Compound  Space group  Functional  Result
CePa2O7  R-3m  DFT (r2SCAN)  mean Bader basin volume (Ce) 14.9 Å³; mean Bader basin volume (Pa) 15.1 Å³; mean Bader basin volume (O) 12.9 Å³
Al3AgLa2  Fmmm  DFT (r2SCAN)  mean Bader basin volume (La) 24.3 Å³; mean Bader basin volume (Ag) 28.6 Å³; mean Bader basin volume (Al) 24.5 Å³
TlPb2InCl8  P2/m  r²SCAN+rVV10  mean Bader basin volume (Tl) 31.2 Å³; mean Bader basin volume (Pb) 25.1 Å³; mean Bader basin volume (In) 13.7 Å³; mean Bader basin volume (Cl) 32.6 Å³
Al3RhZr2  P6_3/mmc  DFT (r2SCAN)  mean Bader basin volume (Zr) 16.2 Å³; mean Bader basin volume (Rh) 29.5 Å³; mean Bader basin volume (Al) 13.6 Å³
Al7Ag4  C2/m  DFT (r2SCAN)  mean Bader basin volume (Ag) 19.9 Å³; mean Bader basin volume (Al) 14.3 Å³
Bi5Ba8Sb  I-4  r²SCAN+rVV10  mean Bader basin volume (Ba) 31.1 Å³; mean Bader basin volume (Bi) 57.1 Å³; mean Bader basin volume (Sb) 55.5 Å³
Tl2UI4Br2  C2/m  r²SCAN+U  mean Bader basin volume (Tl) 36.9 Å³; mean Bader basin volume (U) 21.2 Å³; mean Bader basin volume (I) 49.9 Å³; mean Bader basin volume (Br) 42.1 Å³
CrRh2Sb  I4/mmm  DFT (r2SCAN)  mean Bader basin volume (Rh) 16.7 Å³; mean Bader basin volume (Cr) 10.5 Å³; mean Bader basin volume (Sb) 17.1 Å³
NiMo2VP4  P-3m1  DFT (r2SCAN)  mean Bader basin volume (V) 9.6 Å³; mean Bader basin volume (Mo) 13.6 Å³; mean Bader basin volume (Ni) 9.7 Å³; mean Bader basin volume (P) 15.9 Å³
Pt4MgY2Ge3  P-4m2  DFT (r2SCAN)  mean Bader basin volume (Y) 15.5 Å³; mean Bader basin volume (Mg) 5.5 Å³; mean Bader basin volume (Pt) 24.7 Å³; mean Bader basin volume (Ge) 16.6 Å³
Al2PdRh  P4/mmm  DFT (r2SCAN)  mean Bader basin volume (Rh) 22.4 Å³; mean Bader basin volume (Pd) 21.0 Å³; mean Bader basin volume (Al) 5.8 Å³
Tl2InAlSe4  C2  r²SCAN+rVV10  mean Bader basin volume (Tl) 31.6 Å³; mean Bader basin volume (In) 20.6 Å³; mean Bader basin volume (Al) 6.5 Å³; mean Bader basin volume (Se) 36.0 Å³